DFT results

| Formula | Space group | System | Theory | VBM depth below vacuum [eV] | measured |
|---|---|---|---|---|---|
| monoclinic hafnium oxide | No. 14 | (010)-oriented surface, 5.2 Å thick film | revPBE | 3.56 | - |
| thortveitite-type indium germanate | No. 12 | (110)-oriented surface, 5.2 Å thick film | PBEsol | 7.47 | - |
| cadmium mercury zinc sulfide CdHgZn3S5 | No. 160 | (11-20)-oriented surface, 7.8 Å thick film | PBEsol | 6.01 | - |
| ordered Ga0.5Al0.5P | No. 160 | (11-20)-oriented surface, 3.9 Å thick film | HSE06@PBE | 6.31 | - |
| ordered GaAs0.4Sb0.6 | No. 160 | (11-20)-oriented surface, 8.5 Å thick film | PBE | 4.68 | - |
| SnCd2Se2Te | No. 156 | (11-20)-oriented surface, 4.2 Å thick film | PBEsol | 5.34 | - |
| CuGaSTe | R3m | (11-20) surface, 7.9 Å film | PBEsol | 4.85 | - |
| zinc-blende GaSb | F-43m | (110) surface, 10.8 Å film | PBEsol | 4.53 | ionisation energy 4.76 eV (single crystal, (110) face, photoelectric threshold) |